Simulation summary

[ωB97M-V/SMD//B3LYP-D4 with no outer waters] [Ru(C₂O₄)₂(OH)(H₂O)]²⁻ in aqueous solution, octahedral, doublet, ligand bound by 4 carboxyl O; ligand, in any protonation state: oxalate: partial charge on Ru from IAO population analysis = 1.30 e, mean intrinsic atomic orbital charge per oxalate ligand = -1.47 e, IAO-derived charge of the aquo ligand = 0.17 e, sum of IAO atomic charges over the OH ligand = -0.54 e, most positive H atomic charge (IAO) = 0.439 e, electron spin population at the ruthenium centre = 0.87
[ωB97M-V/SMD//B3LYP-D4 with no outer waters] Ru(C₅H₇O₂)₂(H₂O)₂⁺ (aq), octahedral, doublet, ligand bound by 4 carbonyl O; ligand, in any protonation state: acetylacetonate: partial charge on Ru from IAO population analysis = 1.33 e, mean intrinsic atomic orbital charge per acetylacetonate ligand = -0.36 e, mean net charge per inner-sphere water molecule in the intrinsic atomic orbital basis = 0.19 e, most positive H atomic charge (IAO) = 0.443 e, electron spin population at the ruthenium centre = 0.88